Computed values

crystal	system	theory	remark	initial-state O 1s binding-energy shift (relative to its element's mean in the defect-free film) [eV]	initial-state O 1s binding-energy shift (relative to the same atom without the defect) [eV]
amorphous InGaZnO4	O atom (bonded to 1 In, 1 Ga and 2 Zn; 3.97 Å from the defect) at an O vacancy (charge +2; the missing O was bonded to 2 Ga and 1 Zn; nearest metals Ga at 2.1 Å, Zn at 2.2 Å, Ga at 2.6 Å, Zn at 3.0 Å and In at 3.2 Å)	DFT-r2SCAN	not checked against measurements; a learned potential made the glass; without the cell's charged background, about 0.2 eV higher per unit of positive charge; with the core hole its sign may differ	-0.04	0.05
amorphous indium gallium zinc oxide with an atomic ratio of In:Ga:Zn = 2:1:2	O atom (bonded to 2 In and 1 Ga; to 2 In, 1 Ga and 1 Zn without the defect; 2.97 Å from the defect) at an O vacancy (charge +2; the missing O was bonded to 2 Ga and 1 Zn; nearest metals Zn at 2.1 Å, Ga at 2.3 Å, Ga at 2.8 Å, Zn at 3.1 Å and In at 3.1 Å)	DFT-r2SCAN	not checked against measurements; a learned potential made the glass; without the cell's charged background, about 0.2 eV higher per unit of positive charge; with the core hole its sign may differ	0.40	0.15